First-principles data

barium indate (Ba2In2O5) (I4122), (100) surface | r2SCAN | surface energy: 0.87 J/m2
HfRh (Pm-3m), (221) surface | r2SCAN | surface energy: 1.80 J/m2
Pd6ZrNa (P4/mmm), (100) surface | r2SCAN | surface energy: 1.22 J/m2
ThOs2P2 (C2/c), (10-1) surface | r2SCAN | surface energy: 1.23 J/m2
Mn2Ti2F15 (P21), (102) surface | r2SCAN+U+rVV10 | surface energy: 0.25 J/m2
BS (C2/m), (001) surface | r2SCAN+rVV10 | surface energy: 0.15 J/m2
B4AsP3 (P63mc), (11-20) surface | r2SCAN+rVV10 | surface energy: 1.78 J/m2
Ag2GeTeS2 (Imm2), (010) surface | r2SCAN+rVV10 | surface energy: 0.40 J/m2
YTbLi2Te4 (Cm), (001) surface | r2SCAN+rVV10 | surface energy: 0.44 J/m2
CdCs4Sb4As10 (C2), (001) surface | r2SCAN+rVV10 | surface energy: 0.13 J/m2
AlZrRu2 (P4/mmm), (100) surface | r2SCAN | surface energy: 2.38 J/m2
ZrCa2O4 (Pbca), (001) surface | r2SCAN | surface energy: 0.99 J/m2
AlIn2Cs3Te6 (I4/mcm), (110) surface | r2SCAN+rVV10 | surface energy: 0.26 J/m2
Ga4PtKGe2 (Pmm2), (101) surface | r2SCAN+rVV10 | surface energy: 0.79 J/m2
Sc4Ru7As6 (Im-3m), (110) surface | r2SCAN | surface energy: 1.89 J/m2
V7Mg3C8 (I4/m), (100) surface | r2SCAN | surface energy: 1.82 J/m2